First-principles data

Formula & Symmetry & System & Method & Remark & Result \\
\hline
CaHfIrGa & F-43m & - & GGA-PBEsol & doubtful & effective mass of electrons 0.74 m_e \\
La₂GeI₂ & R3̄m & two-dimensional (2D) nanosheet, layer count 1 & HSE06+D3 & - & effective mass of electrons 0.27 m_e \\
Mo₂SSeTe₂ & - & two-dimensional (2D) nanosheet & GGA-PBEsol & doubtful & EA 3.85 eV \\
La₄BiAs₂Se & P2/m & - & r2SCAN+D3(BJ) & - & density of electronic states g(E) within roughly 0.4 eV on either side of the Fermi level 0.310 states/eV per atom \\
InAlPSb & P3m1 & - & PET-OMat-S (machine-learned potential) & - & elastic constant C44 19.36 GPa; Hill-averaged Poisson ratio 0.309; empirical Vickers hardness estimate 3.209 GPa \\
La₃Mn₂N₅ (010) surface & Immm & slab thickness = 3.7 Å & r²SCAN & not the ground state & magnetization M 0.63 μ_B/atom \\
ordered MgBr₀.₅I₁.₅ & Pm & two-dimensional (2D) nanosheet, 2L & LDA & - & VBM depth below vacuum 6.53 eV \\
GdPtSi (110) surface & I4₁md & slab thickness = 7.2 Å & HSE & - & magnetization M 2.44 μ_B/atom \\
Hg₂ZnS₃ & Cmc2₁ & - & SevenNet-l3i5 (machine-learned potential) & - & polycrystalline shear modulus in the Voigt-Reuss-Hill approximation 17.55 GPa; Hill-averaged Young's modulus 47.50 GPa; Hill-averaged Poisson ratio 0.353; polycrystalline longitudinal sound velocity 3.488 km/s; speed of sound (shear waves, polycrystal) 1.663 km/s; elastic Debye temperature θD 191.6 K \\
Mg₄PdAg₂Si & C2/m & - & r²SCAN & - & density of electronic states g(E) within roughly 0.4 eV on either side of the Fermi level 0.275 states/eV per atom \\
Ca₂Al₂Se₅ & P3̄m1 & neutral Ca vacancy (V_Ca), relative to the pure elements, supercell of 36 atoms & optB88-vdW & doubtful: it includes the strain energy of another functional's geometry & E_form 5.90 eV \\
MgCd₂ZnSe₄ & Pm & - & HSE & - & calculated maximum bandgap in the neighbourhood of the Fermi energy 2.060 eV; calculated HOMO-LUMO gap 2.060 eV \\